Simulation summary

Q: What does r²SCAN give for the nitrogen–lanthanum complex (N_O–La_Zr) in m-zirconia (charge state 0, at the O site coordinated by 4 Zr at 2.15–2.27 Å) (remark: such values missed their lab check, which had only other elements)?
A: The defect-induced change in the 3d binding energy of one zirconium atom 2.6 Å from the center of the defect (initial-state model, relative to the perfect crystal) is -0.30 eV, the defect-induced change in the 3d binding energy of one zirconium atom 2.7 Å from the center of the defect (initial-state model, relative to the perfect crystal) is -0.30 eV, the defect-induced change in the 3d binding energy of one zirconium atom 3.0 Å from the center of the defect (initial-state model, relative to the perfect crystal) is 0.04 eV and the defect-induced change in the 3d binding energy of one zirconium atom 5.0 Å from the center of the defect (initial-state model, relative to the perfect crystal) is 0.39 eV.